Crystal & System & Theory & ²⁵Mg nuclear quadrupole coupling constant [MHz] & Atomic spin population (Voronoi partitioning) [electrons] \\
\hline
magnesium oxide (MgO) & technetium substituting for magnesium (Tc$_{Mg}$), charge 0, spin 1/2, about D4h symmetry, nucleus: Mg with 6 O at 2.09 to 2.12 Å, 2.99 Å from the atom with the most spin, mean of 4 alike & HSE06 & 0.89 & 0.003 \\